reaction Ru(CH2CHCHCH2)(PhEt)* → Ru(CH2CHCCH2)(PhEt)* + H* on Ru(10-15) precovered with 5.9 NH per nm², 1.69 nm² cell, PhEt: ethylbenzene by harmonic transition-state theory on r2SCAN+rVV10//rev-vdW-DF2 (remark: the same calculation in rev-vdW-DF2 missed its lab check on clean surfaces' barriers; the layer rearranges into a higher form than its reference, and a lower one may exist; the search may have missed a lower arrangement of the layer; may be too fast, as any rise to the separated fragments isn't counted) => log₁₀ of the forward rate constant kf (s⁻¹) at 200 °C -3.2, log₁₀ of the forward rate constant kf (s⁻¹) at 300 °C -0.2, log₁₀ of the forward rate constant kf (s⁻¹) at 400 °C 1.9, log₁₀ of the reaction probability per gas-surface collision at 300 °C, without blocking by the layer 0.0
the reaction RuCl2(CO)3* → RuCl2(CO)2* + CO* on Al-terminated RuAl(100) precovered with 3.7 Cl per nm², 1.07 nm² cell by harmonic transition-state theory on r2SCAN+rVV10//rev-vdW-DF2 (remark: the same calculation in rev-vdW-DF2 missed its lab check on clean surfaces' barriers; the search may have missed a lower arrangement of the layer; may be too fast, as any rise to the separated fragments isn't counted) => log₁₀ of the forward rate constant kf (s⁻¹) at 200 °C 1.5, log₁₀ of the forward rate constant kf (s⁻¹) at 300 °C 3.3, log₁₀ of the forward rate constant kf (s⁻¹) at 400 °C 4.5, log₁₀ of the reaction probability per gas-surface collision at 300 °C, without blocking by the layer 0.0
CH3* + O* → CH2* + OH* on Ir(100) by harmonic transition-state theory on r2SCAN+rVV10//rev-vdW-DF2 (remark: the same calculation in rev-vdW-DF2 missed its lab check on barriers; a lower minimum lies just before the saddle) => log10 of the forward rate constant in site⁻¹ s⁻¹ at 200 °C and unit coverages 5.2, log10 of the forward rate constant in site⁻¹ s⁻¹ at 300 °C and unit coverages 6.5, log10 of the forward rate constant in site⁻¹ s⁻¹ at 400 °C and unit coverages 7.5
cleavage of CH2C(CH2)NH* into CH2C(CH2)N* and H* on Al/Cu-terminated η2-CuAl(001) (setting with b shortest and a longest) by harmonic transition-state theory on RPBE//rev-vdW-DF2 => log₁₀ of the forward rate constant kf (s⁻¹) at 200 °C -3.4, log₁₀ of the forward rate constant kf (s⁻¹) at 300 °C -0.5, log₁₀ of the forward rate constant kf (s⁻¹) at 400 °C 1.6, 300 °C reverse rate constant per site at unit coverages, log10(k/s⁻¹) 2.5
RhCl2(a) → RhCl(a) + Cl(a) on the Rh(211) surface with a preadsorbed phosphorus density of 3.7 atoms/nm², simulation cell of 1.07 nm² in the surface plane by harmonic transition-state theory on r2SCAN+rVV10//rev-vdW-DF2 (remark: the same calculation in rev-vdW-DF2 missed its lab check on clean surfaces' barriers; the slab's lower magnetic state isn't used) => log₁₀ of the forward rate constant kf (s⁻¹) at 200 °C 12.3, log₁₀ of the forward rate constant kf (s⁻¹) at 300 °C 12.3, log₁₀ of the forward rate constant kf (s⁻¹) at 400 °C 12.3, 300 °C reverse rate constant per site at unit coverages, log10(k/s⁻¹) 8.5
dissociation of HCN* into CH* and N* on the Si-terminated NbSi2(10-12) surface precovered with 3.9 Si atoms/nm², simulation cell of 1.53 nm² in the surface plane by harmonic transition-state theory on r2SCAN+rVV10//rev-vdW-DF2 (remark: the same calculation in rev-vdW-DF2 missed its lab check on clean surfaces' barriers; the search may have missed a lower arrangement of the layer) => log₁₀ of the forward rate constant kf (s⁻¹) at 200 °C 1.8, log₁₀ of the forward rate constant kf (s⁻¹) at 300 °C 3.9, log₁₀ of the forward rate constant kf (s⁻¹) at 400 °C 5.3, log₁₀ of the surface reaction probability per collision from the gas phase at 300 °C -0.1
SiIN(CH3)2* dissociation into N(CH3)2* + SiI* on the silicon-terminated (210) surface of HfSi (b < c < a setting) by harmonic transition-state theory on optB88-vdW//rev-vdW-DF2 (remark: the same calculation in rev-vdW-DF2 missed its lab check on barriers) => log₁₀ of the forward rate constant kf (s⁻¹) at 200 °C 5.1, log₁₀ of the forward rate constant kf (s⁻¹) at 300 °C 6.6, log₁₀ of the forward rate constant kf (s⁻¹) at 400 °C 7.6, 300 °C reverse rate constant per site at unit coverages, log10(k/s⁻¹) 9.0
reaction Ti(N(CH3)2)3(Cp)* → Ti(cyclo[CCHCHCHCH])(N(CH3)2)3* + H* on Si-terminated C54-TiSi2(111) by harmonic transition-state theory on rev-vdW-DF2 (remark: this method missed its lab check on barriers) => log₁₀ of the forward rate constant kf (s⁻¹) at 200 °C 2.9, log₁₀ of the forward rate constant kf (s⁻¹) at 300 °C 4.6, log₁₀ of the forward rate constant kf (s⁻¹) at 400 °C 5.8, log₁₀ of the surface reaction probability per collision from the gas phase at 300 °C -5.8
CH3CH(CH3)OH* dissociation to CH3C(CH3)OH* + H* on CH2CHCHCH2/Mo(110) with 1.8 CH2CHCHCH2 species/nm², simulation cell of 1.12 nm² in the surface plane by harmonic transition-state theory on optB88-vdW//rev-vdW-DF2 (remark: the same calculation in rev-vdW-DF2 missed its lab check on clean surfaces' barriers; the layer has a lower arrangement that the search missed; may be too fast, as any rise to the separated fragments isn't counted) => log₁₀ of the forward rate constant kf (s⁻¹) at 200 °C 3.9, log₁₀ of the forward rate constant kf (s⁻¹) at 300 °C 5.4, log₁₀ of the forward rate constant kf (s⁻¹) at 400 °C 6.5
the reaction SiF2CH3* → SiFCH3* + F* on Ni/Si-terminated NiSi(010) (axes b < a < c) by harmonic transition-state theory on r2SCAN+rVV10//rev-vdW-DF2 (remark: the same calculation in rev-vdW-DF2 missed its lab check on barriers) => log₁₀ of the forward rate constant kf (s⁻¹) at 200 °C 8.0, log₁₀ of the forward rate constant kf (s⁻¹) at 300 °C 8.8, log₁₀ of the forward rate constant kf (s⁻¹) at 400 °C 9.4, 300 °C reverse rate constant per site at unit coverages, log10(k/s⁻¹) 4.4
elementary step MoP(PF3)3* → MoP(PF3)2* + PF3* on the Mo/N termination of β-Mo2N(001) by harmonic transition-state theory on RPBE//rev-vdW-DF2 (remark: the program warned about an electronic state; only an estimate, as no saddle converged) => log₁₀ of the forward rate constant kf (s⁻¹) at 200 °C 4.1, log₁₀ of the forward rate constant kf (s⁻¹) at 300 °C 5.5, log₁₀ of the forward rate constant kf (s⁻¹) at 400 °C 6.5, 300 °C reverse rate constant per site at unit coverages, log10(k/s⁻¹) 10.1
CH3C(CH)O* + O* → CH3C(C)O* + OH* on Pt(111) by harmonic transition-state theory on optB88-vdW//rev-vdW-DF2 (remark: the same calculation in rev-vdW-DF2 missed its lab check on barriers; a lower path, on which other bonds change too, may exist) => log10 of the forward rate constant in site⁻¹ s⁻¹ at 200 °C and unit coverages -0.7, log10 of the forward rate constant in site⁻¹ s⁻¹ at 300 °C and unit coverages 1.8, log10 of the forward rate constant in site⁻¹ s⁻¹ at 400 °C and unit coverages 3.5, 300 °C reverse rate constant per site at unit coverages, log10(k/s⁻¹) -0.6
reaction Co(tmeda)Cl2* → CoCl2* + tmeda* on Co/Si-terminated CoSi(100) precovered with 20.5 Co per nm², 1.56 nm² cell, tmeda: tetramethylethylenediamine by harmonic transition-state theory on rev-vdW-DF2 (remark: this method missed its lab check on clean surfaces' barriers; an adsorbed state may be short-lived; it may split as it lands; only an estimate, as no saddle converged; may be too fast, as any rise to the separated fragments isn't counted) => log₁₀ of the forward rate constant kf (s⁻¹) at 200 °C 12.7, log₁₀ of the forward rate constant kf (s⁻¹) at 300 °C 12.9, log₁₀ of the forward rate constant kf (s⁻¹) at 400 °C 13.1
reaction Sc(Me-amd)Cp2* → Sc(CH3NC(CH3)NCH2)Cp2* + H* on Al/Sc-terminated Al3Sc(111) precovered with 10.3 Sc per nm², 2.03 nm² cell, Me-amd: N,N'-dimethylacetamidinate by harmonic transition-state theory on optB88-vdW//rev-vdW-DF2 (remark: the same calculation in rev-vdW-DF2 missed its lab check on clean surfaces' barriers; the program warned about an electronic state; an adsorbate's ring lies on the surface, and has nearly left its metal; an adsorbed state may be short-lived; it may split as it lands; may be too fast, as any rise to the separated fragments isn't counted; further bonds break past the saddle) => log₁₀ of the forward rate constant kf (s⁻¹) at 200 °C 11.8, log₁₀ of the forward rate constant kf (s⁻¹) at 300 °C 12.0, log₁₀ of the forward rate constant kf (s⁻¹) at 400 °C 12.1
elementary step cyclo[CCHCHCHCH]* ⟶ CHCHCHCHC* on the Si-terminated (110) facet of Mo5Si3 by harmonic transition-state theory on r2SCAN+rVV10//rev-vdW-DF2 (remark: the same calculation in rev-vdW-DF2 missed its lab check on barriers) => log₁₀ of the forward rate constant kf (s⁻¹) at 200 °C 1.3, log₁₀ of the forward rate constant kf (s⁻¹) at 300 °C 3.3, log₁₀ of the forward rate constant kf (s⁻¹) at 400 °C 4.7, log10(k_rev/s⁻¹) at 300 °C 3.8
dissociation of adsorbed Al(CH3)2Cl into adsorbed Al(CH3)Cl and CH3 on the Al-terminated Al3Ti(110) surface precovered with 17.1 aluminum atoms per nm², simulation cell of 1.4 nm² in the surface plane by harmonic transition-state theory on r2SCAN+rVV10//rev-vdW-DF2 (remark: the same calculation in rev-vdW-DF2 missed its lab check on clean surfaces' barriers; the barrier may be too high, as the path starts above the reactants' lowest state; may be too fast, as any rise to the separated fragments isn't counted) => log₁₀ of the forward rate constant kf (s⁻¹) at 200 °C 9.9, log₁₀ of the forward rate constant kf (s⁻¹) at 300 °C 10.3, log₁₀ of the forward rate constant kf (s⁻¹) at 400 °C 10.6, log₁₀ of the surface reaction probability per collision from the gas phase at 300 °C -0.1